PBE0-D3(BJ)//ωB97X-D3(BJ) run on gaseous SiF3(OEt), name: ethoxytrifluorosilane (remark: not checked against measurements; the ion is at best metastable) finished: VDE of the anion = 1.82 eV
PBE0-D3(BJ)//ωB97X-D3(BJ) run on gaseous WOBr2, name: dibromooxotungsten (remark: not checked against measurements) finished: VDE of the anion = 1.96 eV
PBE0-D3(BJ)//ωB97X-D3(BJ) run on gaseous C2HF3, name: trifluoroethylene (remark: not checked against measurements; the ion is at best metastable) finished: VDE of the anion = 1.22 eV
B2GP-PLYP-D3(BJ)//ωB97X-D3(BJ) run on gaseous Mo(PF3)2, name: bis(trifluorophosphine)molybdenum (remark: not checked against measurements) finished: VDE of the anion = 2.12 eV
ωB97M-V//ωB97X-D3(BJ) run on gaseous BF3(SMe2), name: (dimethyl sulfide)trifluoroboron (remark: not checked against measurements; spin-contaminated) finished: VDE of the anion (dissociated into weakly bound fragments) = 4.04 eV
B2GP-PLYP-D3(BJ)//ωB97X-D3(BJ) run on gaseous Hf(OMe)3(SMe), name: (methanethiolato)trimethoxohafnium (remark: not checked against measurements; the ion is at best metastable) finished: VDE of the anion = 1.09 eV
CCSD(T)//ωB97X-D3(BJ) run on gaseous TaCl2(OH), name: dichloro(hydroxo)tantalum (remark: not checked against measurements) finished: VDE of the anion = 1.47 eV
ωB97M-V//ωB97X-D3(BJ) run on gaseous C3F6, name: hexafluoropropene (remark: not checked against measurements) finished: VDE of the anion = 2.04 eV
B2GP-PLYP-D3(BJ)//ωB97X-D3(BJ) run on gaseous RuCl3Br, name: bromotrichlororuthenium (remark: not checked against measurements) finished: VDE of the anion = 4.59 eV
B2GP-PLYP-D3(BJ)//ωB97X-D3(BJ) run on gaseous CHCl2I, name: dichloroiodomethane (remark: not checked against measurements; not a one-electron transition, so may not be a spectrum's first strong band) finished: VDE of the anion (dissociated into weakly bound fragments) = 3.35 eV
r2SCAN-D4//ωB97X-D3(BJ) run on gaseous CF3CH=CHCF3, name: (E)-1,1,1,4,4,4-hexafluoro-2-butene (remark: not checked against measurements) finished: VDE of the anion = 1.34 eV
r2SCAN-D4//ωB97X-D3(BJ) run on gaseous HfCl(NMe2)3, name: chlorotris(dimethylamido)hafnium (remark: not checked against measurements; the ion is at best metastable) finished: VDE of the anion = 1.01 eV
ωB97M-V//ωB97X-D3(BJ) run on gaseous TaF2(OH), name: difluoro(hydroxo)tantalum (remark: not checked against measurements; spin-contaminated) finished: VDE of the anion = 1.00 eV
ωB97M-V//ωB97X-D3(BJ) run on gaseous Te(iPr)2, name: diisopropyltellurium (remark: not checked against measurements; spin-contaminated; the ion is at best metastable) finished: VDE of the anion (dissociated into weakly bound fragments) = 1.86 eV
B2GP-PLYP-D3(BJ)//ωB97X-D3(BJ) run on gaseous Sn(allyl)Cl3, name: (allyl)trichlorotin (remark: not checked against measurements; not a one-electron transition, so may not be a spectrum's first strong band) finished: VDE of the anion (dissociated into weakly bound fragments) = 4.60 eV
B2GP-PLYP-D3(BJ)//ωB97X-D3(BJ) run on gaseous 1,2,4,5-C6H2F4, name: 1,2,4,5-tetrafluorobenzene (remark: not checked against measurements; the ion is at best metastable) finished: VDE of the anion = 0.24 eV